Calculated properties

Calculations on Li3CmBi2 [P-3m1] with r2SCAN yield a reflectance (λ = 450 nm) of 44 %, a reflectance (λ = 550 nm) of 41 %, a reflectance (λ = 633 nm) of 43 % and a reflectance (λ = 650 nm) of 43 %.

Calculations on Ti2PtN [R-3m] with r2SCAN yield a reflectance (λ = 450 nm) of 49 %, a reflectance (λ = 550 nm) of 44 %, a reflectance (λ = 633 nm) of 57 % and a reflectance (λ = 650 nm) of 59 %.

With r2SCAN, we obtain for RhIrP [F-43m] a reflectance (λ = 450 nm) of 52 %, a reflectance (λ = 550 nm) of 47 %, a reflectance (λ = 633 nm) of 45 % and a reflectance (λ = 650 nm) of 45 %.

Calculations on CaAu2Zn9 [I4_1/amd] with r2SCAN yield a reflectance (λ = 450 nm) of 68 %, a reflectance (λ = 550 nm) of 67 %, a reflectance (λ = 633 nm) of 69 % and a reflectance (λ = 650 nm) of 70 %.

With r2SCAN, we obtain for ZrTaV2Ge2 [P4mm] a reflectance (λ = 450 nm) of 52 %, a reflectance (λ = 550 nm) of 54 %, a reflectance (λ = 633 nm) of 55 % and a reflectance (λ = 650 nm) of 55 %.

With r2SCAN, we obtain for Sr3Ga3Si2 [Cmcm] a reflectance (λ = 450 nm) of 47 %, a reflectance (λ = 550 nm) of 43 %, a reflectance (λ = 633 nm) of 45 % and a reflectance (λ = 650 nm) of 44 %.

With r2SCAN, we obtain for PdPt6Sb2 [Immm] a reflectance (λ = 450 nm) of 51 %, a reflectance (λ = 550 nm) of 52 %, a reflectance (λ = 633 nm) of 59 % and a reflectance (λ = 650 nm) of 60 %.

Calculations on LaIr4Se8 [R-3m] with r2SCAN yield a reflectance (λ = 450 nm) of 39 %, a reflectance (λ = 550 nm) of 38 %, a reflectance (λ = 633 nm) of 37 % and a reflectance (λ = 650 nm) of 37 %.